First-principles data

compound & space group & system & method & remark & maximum zone-center phonon frequency (no LO-TO splitting) [cm-1] \\
\hline
Ba2Fe2OS2F2 & I4/mmm & - & DFT-r2SCAN & without LO-TO splitting & 443 \\
Pb2Zn2BiSbF2 & P4mm & - & PET-MAD-S 1.6 (machine-learned potential) & without LO-TO splitting & 214 \\
HgZn3SeTe3 & Pmm2 & - & DFT-PBEsol & without LO-TO splitting & 196 \\
Na3Cd2Cl7 & I4/mmm & - & DFT-r2SCAN & without LO-TO splitting & 285 \\
NiWHf2 & P4/mmm & on the lattice of Ti2WNi & HSEsol & without LO-TO splitting & 228 \\
CsRbH4N2 & Pm & +3% biaxial strain in the (001) plane & DFT-r2SCAN & without LO-TO splitting & 3446 \\
Zn2Hg3Te5 & I-4m2 & -2.4% uniaxial strain along [001] & Stillinger-Weber (force field) & without LO-TO splitting & 260 \\
LaCo2Al & R-3m & on the lattice of LaPd2Al & DFT-HSE06 & without LO-TO splitting & 294 \\
Al2Zn2La & I4/mmm & - & DFT-PBEsol & without LO-TO splitting & 273 \\
anti-CdI2-type Ti2O & P-3m1 & - & DFT-PBEsol & without LO-TO splitting & 506 \\
Pd5PtAg2 & P2/m & - & DFT-PBEsol & without LO-TO splitting & 224 \\
D022 Ni3Nb & - & +2% uniaxial strain along [001] & PET-OMat-S (machine-learned potential) & without LO-TO splitting & 234 \\